First-principles data

[HSE06 on r2SCAN geometries] InGaZnO4 in the amorphous state, O atom (bonded to 3 In and 1 Zn; 3.49 Å from the defect) at interstitial H (charge -1; as a hydroxyl; nearest metals In at 2.6 Å, Zn at 2.6 Å, Ga at 2.7 Å, Ga at 2.8 Å and In at 3.0 Å) (remark: such values missed their lab check; a learned potential made the glass; metals trap two of the electrons, and in HSE06 such forms are almost never as stable as charge +1; includes a lasting rearrangement of the glass): ¹⁷O quadrupole coupling constant (C_Q) = 3.32 MHz